bismuth sulfide, two-dimensional crystal, +1% biaxial strain in its plane / r²SCAN / ionization energy: 6.69 eV
indium monoselenide, two-dimensional crystal, +0.75% biaxial strain in its plane / PBE / ionization energy: 5.91 eV
HfSeTe, two-dimensional crystal, +2.4% biaxial strain in its plane / r²SCAN (remark: doubtful) / ionization energy: 5.26 eV
zirconium nitride chloride, two-dimensional crystal / revPBE / ionization energy: 6.38 eV